First-principles data

1. In2HfO5, (001) surface slab, about 11 Å thick (on the ordered crystal's own axes), with Sc for the outermost In: PBEsol average distance from each atom to its closest neighbor 2.011 Å, out-of-plane distance between the outermost atoms 8.790 Å, nearest-neighbour separation between a substitutional atom and the host film 1.877 Å
2. CoPt3, (111) surface slab, about 11 Å thick, with Ti for the outermost Co: PBEsol average distance from each atom to its closest neighbor 2.681 Å, out-of-plane distance between the outermost atoms 8.912 Å, nearest-neighbour separation between a substitutional atom and the host film 2.690 Å
3. tetragonal Ti5MoZn4(110) surface [P4/mmm], 8.9 Å film: r2SCAN average distance from each atom to its closest neighbor 2.655 Å, z_max − z_min of the slab's atomic positions 7.206 Å, shortest interatomic contact 2.610 Å
4. hexagonal SrPtIn(10-10) surface [P-62m], 6.6 Å film: r2SCAN average distance from each atom to its closest neighbor 2.873 Å, z_max − z_min of the slab's atomic positions 5.355 Å, shortest interatomic contact 2.748 Å
5. Hf3S4SeTe [Cm], sheet, 2 layers: HSE06+D3 average distance from each atom to its closest neighbor 2.575 Å, out-of-plane distance between the outermost atoms 9.722 Å, average spacing between adjacent layers 6.386 Å
6. Ca2Au6Sb, (10-10) surface slab, about 11 Å thick (on the ordered crystal's own axes), with Pt for the outermost Au: PBEsol average distance from each atom to its closest neighbor 2.714 Å, out-of-plane distance between the outermost atoms 8.679 Å, nearest-neighbour separation between a substitutional atom and the host film 2.554 Å
7. Co2AgSn4 [R-3m], (10-11) surface, 10.7 Å film: r2SCAN average distance from each atom to its closest neighbor 2.584 Å, z_max − z_min of the slab's atomic positions 9.425 Å, shortest interatomic contact 2.506 Å
8. tetragonal ZrWO4(110) surface [I41/amd], 7.0 Å film: r2SCAN average distance from each atom to its closest neighbor 2.022 Å, z_max − z_min of the slab's atomic positions 6.090 Å, shortest interatomic contact 1.970 Å
9. KNOF2 [Pnma], (100) surface, 6.9 Å film: r2SCAN average distance from each atom to its closest neighbor 1.723 Å, z_max − z_min of the slab's atomic positions 6.468 Å, shortest interatomic contact 1.130 Å
10. tetragonal Na2AgPO4(100) surface [I-42m], 7.2 Å film: r2SCAN average distance from each atom to its closest neighbor 1.777 Å, z_max − z_min of the slab's atomic positions 6.750 Å, shortest interatomic contact 1.527 Å
11. tetragonal Hf5TaFe4(101) surface [P4/mmm], 9.2 Å film: r2SCAN average distance from each atom to its closest neighbor 2.611 Å, z_max − z_min of the slab's atomic positions 8.277 Å, shortest interatomic contact 2.460 Å
12. hexagonal ZrZn3(0001) surface [P63/mmc], 4.3 Å film: r2SCAN average distance from each atom to its closest neighbor 2.641 Å, z_max − z_min of the slab's atomic positions 2.654 Å, shortest interatomic contact 2.609 Å
13. rhombohedral Y4PdCu2Zn(11-20) surface [R-3m], 7.3 Å film: r2SCAN average distance from each atom to its closest neighbor 2.912 Å, z_max − z_min of the slab's atomic positions 4.979 Å, shortest interatomic contact 2.793 Å
14. Ta3In [P4/mmm], (110) surface, 12.1 Å film: r2SCAN average distance from each atom to its closest neighbor 2.807 Å, z_max − z_min of the slab's atomic positions 10.47 Å, shortest interatomic contact 2.712 Å
15. Y3NiIn5, (10-10) surface slab, about 13 Å thick (on the ordered crystal's own axes), with Tl for the outermost In: PBEsol average distance from each atom to its closest neighbor 2.826 Å, out-of-plane distance between the outermost atoms 11.37 Å, nearest-neighbour separation between a substitutional atom and the host film 3.034 Å
16. monoclinic ordered Zr0.5Ti0.5O2(001) surface [P21], 5.1 Å film: r2SCAN average distance from each atom to its closest neighbor 1.886 Å, z_max − z_min of the slab's atomic positions 4.343 Å, shortest interatomic contact 1.860 Å